Computed values

Task: estimate the PBEsol result for Ba3In2O6 (space group I4/mmm).
Answer: C33 154.9 GPa, C44 38.61 GPa, ν_VRH 0.329, polycrystalline longitudinal elastic wave velocity v_l 4.801 km/s, polycrystalline transverse sound velocity 2.425 km/s and elastic Debye temperature θ_D 314.4 K

Task: estimate the PBE result for Bi8Se3S (space group P3m1) (uniaxially strained by +2.4% along [0001]).
Answer: lattice parameter along the a axis 4.200 Å, lattice parameter c 24.93 Å, crystallographic density D_x 8.461 g/cm3, average nearest-neighbor distance 3.027 Å, minimum first-shell distance around S 2.913 Å and longest center-to-vertex distance in the S coordination polyhedron 3.261 Å

Task: estimate the PBEsol result for Ru5Ir (space group P-6m2) (uniaxially strained by +2.4% along [1-100]).
Answer: average strain perpendicular to the loading direction -0.527 %

Q: What does PBEsol give for Sn4S5Se3 (space group Cm) ((001)-plane biaxial strain: -0.5%)?
A: The average volume per atom is 24.2 Å^3/atom.